DFT results

La2PtAl3 (P6_3/mmc); r²SCAN; electrons per atom (filled shells, La 5d): 2.4; band centre from the Fermi level (filled shells, La 5d): -2.17 eV; electrons per atom (filled shells, La 4f): 0.2; band centre from the Fermi level (filled shells, La 4f): -1.42 eV; electrons per atom (filled shells, Pt 5d): 8.9; band centre from the Fermi level (filled shells, Pt 5d): -3.67 eV
La2AgAuSn2 (P3m1); r²SCAN; states at the Fermi level per eV per atom of its element (La 5d): 0.16; states at the Fermi level per eV per atom of its element (La 4f): 0.012; states at the Fermi level per eV per atom of its element (Ag 4d): 0.010; states at the Fermi level per eV per atom of its element (Au 5d): 0.016; states at the Fermi level per eV per atom of its element (Sn 5s): 0.001; states at the Fermi level per eV per atom of its element (Sn 5p): 0.034
ScPd5B (P4/mmm); r²SCAN; resistivity times mean free path along worst axis: 18.8 ×10⁻¹⁶ Ω m²
SrCaRh2Zn (Imm2); r²SCAN; bulk modulus: 74 GPa